First-principles data

Calculations on CeMnCuGe2 in I-4m2 with MACE-MPA-0 (machine-learned potential) yield a lowest zone-center optical phonon frequency (negative if imaginary) of 89.29 cm-1. Calculations on Nb$_{2}$VW in #123 with PBEsol yield a DOS within ~0.2 eV of E$_{F}$ of 1.202 states/eV per atom, an average v$_{F}$ of 4.783 10⁵ m/s, a shear modulus (VRH average) of 38.69 GPa, a VRH Young's modulus of 109.5 GPa, an elastic constant C$_{11}$ of 313.5 GPa and an elastic constant C$_{12}$ of 158.7 GPa.